We ran PET-MAD-S 1.6 (machine-learned potential) on InSnSb [R3m] and found that its energy of formation is 0.03 eV per atom.
We ran PET-OMat-S (machine-learned potential) on Rh3CoNi12 [P4/mmm] and found that its energy of formation is 0.03 eV per atom.
When Ge₅S₂SeTe₂(010) surface [Cm] (7.9-Å-thick slab) is calculated with MS-PBEl (remark: doubtful: it includes the strain energy of another functional's geometry), the surface energy is 0.12 J/m².
When Sn3Ge5S3Te5 [Pm] is calculated with SCAN, the calculated widest gap near the Fermi level is 0.371 eV and the calculated gap between filled and empty levels is 0.371 eV.
When a neutral Va_Sr center (14-fold site) in Sr₃Mg₄Au₄ [Immm] (33-site supercell) is calculated with r²SCAN, the density of states within about 0.4 eV of the Fermi level is 0.431 states/eV per atom.
We ran HSE06 on chalcopyrite ZnSnN₂(110) surface (8.4-Å-thick slab) and found that its surface energy is 1.65 J/m².
When Ca₈Mg₂Rh(001) surface [C2/m] (6.7-Å-thick slab) is calculated with r²SCAN-L, the calculated band gap is 0.00 eV.
When a neutral O vacancy (site 2 of 2) in Zr2O [P-31m] (27-atom cell, Zr-rich) is calculated with r²SCAN, the defect formation energy is -0.17 eV.
We ran r²SCAN on In₂CuAu₃Sn₃ [P3m1] and found that its lattice constant a is 4.609 Å and its lattice constant c is 11.19 Å.
We ran r²SCAN on monoclinic Pt₃Si(010) surface (3.9-Å-thick slab) and found that its surface energy is 1.78 J/m².
When a Ga_Zn center in Y₄PtZn₂Al [R3̄m] (sublattice concentration 1/8) is calculated with GAM, the density of states within about 0.4 eV of the Fermi level is 0.660 states/eV per atom.
When a neutral Va_Se center (site 3 of 6) in BiSbSe₃ [Pmn2₁] (40-site supercell) is calculated with HSE06+D3(BJ), the calculated widest gap near the Fermi level is 1.273 eV and the calculated gap between filled and empty levels is 1.273 eV.
When the (11-20) surface of Mg2Pd3Sn2 [R3m] (11.2 Å film) is calculated with PBEsol, the calculated band gap is 0.00 eV.
We ran MS-PBEl on a (311) film of YbAl3 (about 8 Å thick) and found that its work function is 3.40 eV.
When BaNi₂Si(101̄0) surface [R3̄m] (11.6-Å-thick slab) is calculated with r²SCAN, the work function is 3.05 eV.
We ran PBEsol on OsSbTe [P2₁/c] (remark: doubtful: two programs disagree under PBEsol) and found that its energy of formation is -0.11 eV per atom.